When O2* → 2 O* on CO-precovered Rh(111) (6.0 CO/nm²) (surface cell area 1.01 nm²) is calculated with r2SCAN+rVV10//rev-vdW-DF2 (remark: the same calculation in rev-vdW-DF2 missed its lab check on clean surfaces' barriers; any barrier to entering the layer is left out; the slab's lower magnetic state isn't used), the energy of the transition state relative to the gas-phase reactant is -1.25 eV.
We ran optB88-vdW//rev-vdW-DF2 on SiH(CH3)3* → Si(CH3)3* + H* on Ir(111) already carrying 11.6 × 10¹⁴ F adatoms/cm² (surface cell area 1.03 nm²) (remark: the same calculation in rev-vdW-DF2 missed its lab check on clean surfaces' barriers; any barrier to entering the layer is left out) and found that its energy of the transition state relative to the gas-phase reactant is -2.02 eV.
When the reaction Ru(cymene)(chd)* → Ru(cyclo[CH2CHCHCHCHCH])(cymene)* + H* on Ru(0001) precovered with 0.6 cymene per nm² (1.59 nm² cell, chd: 1,3-cyclohexadiene, cymene: p-cymene) is calculated with rev-vdW-DF2 (remark: this method missed its lab check on clean surfaces' barriers; any barrier to entering the layer is left out), the energy of the transition state relative to the gas-phase reactant is -0.65 eV.
We ran r2SCAN+rVV10//rev-vdW-DF2 on the reaction SiBr3I* → SiBr2I* + Br* on Si-terminated tetragonal WSi2(112) (remark: the same calculation in rev-vdW-DF2 missed its lab check; the barrier may be far too high, as the path may not begin at the reactant's lowest pose; the saddle is mainly another motion than the bond's breaking) and found that its energy of the transition state relative to the gas-phase reactant is -0.25 eV.
We ran r2SCAN+rVV10//rev-vdW-DF2 on MoO2Cl2* → MoOCl2* + O* on Mo(110) already carrying 5.3 × 10¹⁴ Cl adatoms/cm² (surface cell area 1.12 nm²) (remark: the same calculation in rev-vdW-DF2 missed its lab check on clean surfaces' barriers; the layer rearranges into a higher form than its reference, and a lower one may exist) and found that its energy of the transition state relative to the gas-phase reactant is -3.92 eV and its energy of the transition state less that on the clean surface, both relative to the gas is 1.29 eV.
We ran r2SCAN+rVV10//rev-vdW-DF2 on dissociation of adsorbed Al(Me-amd)I2 into adsorbed AlI2 and adsorbed Me-amd on the Al/Ir-terminated (110) surface of IrAl (Me-amd: N,N'-dimethylacetamidinate) (remark: the same calculation in rev-vdW-DF2 missed its lab check) and found that its energy of the transition state relative to the gas-phase reactant is -2.57 eV.
We ran RPBE//rev-vdW-DF2 on the reaction Ti(CH3)2Cp2* → Ti(CH3)Cp2* + CH3* on Si-terminated C54-TiSi2(111) precovered with 8.8 Si per nm² (surface cell area 1.82 nm²) (remark: the search may have missed a lower arrangement of the layer) and found that its energy of the transition state relative to the gas-phase reactant is 0.42 eV and its energy of the transition state less that on the clean surface, both relative to the gas is -0.08 eV.
When the reaction SiHCl3* → SiCl3* + H* on Co/Si-terminated CoSi(100) precovered with 7.7 O per nm² (1.17 nm² cell) is calculated with RPBE//rev-vdW-DF2 (remark: the layer has a lower arrangement that the search missed; the surface itself rearranges; counts from the reactant's rearranged layer; the barrier may be too low, as DFT didn't follow the whole path), the energy of the transition state relative to the gas-phase reactant is 0.87 eV.